First-principles data

Calculations on O<sub>6</sub>Se<sub>2</sub>SrZn (P2<sub>1</sub>/c, #14) with r2SCAN yield a wavenumber of the most intense infrared band of 669 cm^-1, an integrated molar absorption coefficient of the strongest IR band of 722 km/mol, a total integrated IR intensity of 4457 km/mol and a wavenumber of the highest-lying longitudinal polar phonon of 877 cm^-1. Calculations on ClGdO (P4/nmm, #129) with r2SCAN and HSE06 yield a wavenumber of the most intense infrared band of 343 cm^-1, an integrated molar absorption coefficient of the strongest IR band of 1134 km/mol, a total integrated IR intensity of 1732 km/mol and a wavenumber of the highest-lying longitudinal polar phonon of 566 cm^-1. Calculations on CsO<sub>2</sub>Sm (P6<sub>3</sub>/mmc, #194) with r2SCAN yield a wavenumber of the most intense infrared band of 208 cm^-1, an integrated molar absorption coefficient of the strongest IR band of 2081 km/mol, a total integrated IR intensity of 2864 km/mol and a wavenumber of the highest-lying longitudinal polar phonon of 462 cm^-1. With r2SCAN, we obtain for Ba<sub>3</sub>In<sub>2</sub>O<sub>16</sub>P<sub>4</sub> (P2<sub>1</sub>/c, #14) a wavenumber of the most intense infrared band of 1012 cm^-1, an integrated molar absorption coefficient of the strongest IR band of 3283 km/mol, a total integrated IR intensity of 16764 km/mol and a wavenumber of the highest-lying longitudinal polar phonon of 1131 cm^-1. With r2SCAN, we obtain for MgO<sub>8</sub>P<sub>2</sub>SnSr (P-1, #2) a wavenumber of the most intense infrared band of 1113 cm^-1, an integrated molar absorption coefficient of the strongest IR band of 1039 km/mol, a total integrated IR intensity of 8497 km/mol and a wavenumber of the highest-lying longitudinal polar phonon of 1176 cm^-1. Calculations on F<sub>5</sub>W (C2/c, #15) with r2SCAN+U+rVV10 and HSE06 yield a wavenumber of the most intense infrared band of 659 cm^-1, an integrated molar absorption coefficient of the strongest IR band of 475 km/mol, a total integrated IR intensity of 1654 km/mol and a wavenumber of the highest-lying longitudinal polar phonon of 752 cm^-1. Calculations on Rb2CoF4 (I4/mmm) with r2SCAN+U and HSE06 yield a wavenumber of the most intense infrared band of 224 cm^-1, an integrated molar absorption coefficient of the strongest IR band of 335 km/mol, a total integrated IR intensity of 1226 km/mol and a wavenumber of the highest-lying longitudinal polar phonon of 448 cm^-1. Calculations on Th3N4 (R-3m) with r2SCAN yield a wavenumber of the most intense infrared band of 192 cm^-1, an integrated molar absorption coefficient of the strongest IR band of 6551 km/mol, a total integrated IR intensity of 14451 km/mol and a wavenumber of the highest-lying longitudinal polar phonon of 627 cm^-1. Calculations on HfS2 (R-3m) with r2SCAN+rVV10 and r2SCAN yield a wavenumber of the most intense infrared band of 156 cm^-1, an integrated molar absorption coefficient of the strongest IR band of 1770 km/mol, a total integrated IR intensity of 1846 km/mol and a wavenumber of the highest-lying longitudinal polar phonon of 328 cm^-1. Calculations on Cl<sub>2</sub>Hg<sub>2</sub>P (C2/m, #12) with r2SCAN+rVV10 and r2SCAN yield a wavenumber of the most intense infrared band of 75 cm^-1, an integrated molar absorption coefficient of the strongest IR band of 119 km/mol, a total integrated IR intensity of 685 km/mol and a wavenumber of the highest-lying longitudinal polar phonon of 361 cm^-1. With r2SCAN, we obtain for GeLi<sub>2</sub>PbS<sub>4</sub> (I-42m, #121) a wavenumber of the most intense infrared band of 376 cm^-1, an integrated molar absorption coefficient of the strongest IR band of 1665 km/mol, a total integrated IR intensity of 3845 km/mol and a wavenumber of the highest-lying longitudinal polar phonon of 440 cm^-1. Calculations on LiMoS<sub>2</sub> (P-1, #2) with r2SCAN yield a wavenumber of the most intense infrared band of 326 cm^-1, an integrated molar absorption coefficient of the strongest IR band of 351 km/mol, a total integrated IR intensity of 1110 km/mol and a wavenumber of the highest-lying longitudinal polar phonon of 445 cm^-1.